formula & space group & functional & remark & E$_{form}$ [eV atom⁻¹] & experiment \\
\hline
MoAgZn2 & P4/mmm & r2SCAN & - & 0.04 & - \\
CdCaTe$_{2}$ & P4/mmm & vdW-DF3-opt1 & - & -0.98 & - \\
In2AlP2As & Cm & PBEsol & - & -0.29 & - \\
ScLaNi$_{4}$ & F$\bar{4}$3m & r²SCAN+rVV10 & - & -0.34 & - \\
Hf$_{2}$GeAs$_{3}$ & P$\bar{4}$m2 & r2SCAN & - & -0.79 & - \\
NaRb$_{2}$TlI$_{6}$ & R$\bar{3}$ & r2SCAN & - & -1.24 & - \\
HfZrMoIr & F$\bar{4}$3m & RPA@r²SCAN & - & -0.57 & - \\
MgYNO & P4/mmm & LDA & doubtful: it includes the strain energy of another functional's geometry & -2.40 & - \\
YRe$_{2}$Ga$_{2}$C & P4/mmm & MACE-MPA-0 (machine-learned potential) & - & -0.34 & - \\
Mg2La2Cu2Si3Ge & C2 & vdW-DF2 & - & -0.40 & - \\
Ni$_{3}$AgAu$_{2}$In$_{6}$ & R$\bar{3}$ & optB86b-vdW & doubtful: it includes the strain energy of another functional's geometry & -0.12 & - \\
Ti$_{4}$AuC$_{2}$S & P$\bar{6}$m2 & BLYP & doubtful: it includes the strain energy of another functional's geometry & -1.02 & - \\
KTlZn$_{2}$F$_{6}$ & Fm$\bar{3}$m & PET-MAD-S 1.6 (machine-learned potential) & - & -2.62 & - \\
NbAgCo$_{2}$Ni$_{2}$ & Imm2 & PBEsol & - & -0.08 & - \\
VW$_{2}$CN$_{2}$ & Amm2 & r2SCAN & - & -0.50 & - \\
CaS3 & Aea2 & PBEsol & - & -1.04 & - \\
In$_{3}$P$_{2}$Sb & P$\bar{4}$m2 & r²SCAN+SOC & - & -0.29 & - \\
Mg$_{3}$Nb$_{2}$O$_{8}$ & C2/m & LDA & - & -2.99 & - \\
K2 O6 Ru1 Sc1 & Amm2, No. 38 & HSE06 & doubtful: it includes the strain energy of another functional's geometry & -1.57 & - \\
HfTiMoCo & P4mm & MACE-MPA-0 (machine-learned potential) & - & -0.24 & - \\
HfAuAl & F$\bar{4}$3m & OFR2 & - & -0.58 & - \\
Li2 P1 Rb1 & R-3m, No. 166 & WC & - & -0.58 & - \\
Sr$_{2}$MgAlIn$_{2}$ & Cm & LDA & doubtful: it includes the strain energy of another functional's geometry & -0.39 & - \\
LiBa$_{2}$AgBr$_{6}$ & R3 & PBEsol & - & -1.79 & - \\
InGaScP$_{3}$ & P6$_{3}$mc & r2SCAN & - & -0.63 & - \\
MgCdZn$_{3}$O$_{5}$ & R3m & r2SCAN & - & -1.75 & - \\
Ba$_{2}$GaTaO$_{6}$ & P4/mmm & SCAN+rVV10 & - & -3.07 & - \\
PtPd2Mg & P4/mmm & rSCAN & doubtful: it includes the strain energy of another functional's geometry & -0.52 & - \\
monoclinic wolframite-type copper tungstate & - & r2SCAN & not the ground state & -1.78 & CuWO4 (P-1): formation enthalpy = -1105 kJ/mol (298 K) \\
Sn2CGe & Fmm2 & HSE06 & doubtful: it includes the strain energy of another functional's geometry & 0.61 & - \\
CaCd5P4 & P-3m1 & PBEsol & - & -0.27 & - \\
CsK2TlCl4 & P2/m & OFR2 & - & -1.81 & - \\